First-principles data

boundary diffusion of Ti in fcc Al along the Σ11 (332)[1-10] symmetric tilt boundary; r2SCAN (remark: this method missed its lab check); Ti_Al–V_Al pair migration barrier along [1-10] 1.18 eV; Ti_Al–V_Al pair migration barrier along [11-3] 1.60 eV; titanium interstitial or interstitialcy migration barrier in the [11-3] direction 1.76 eV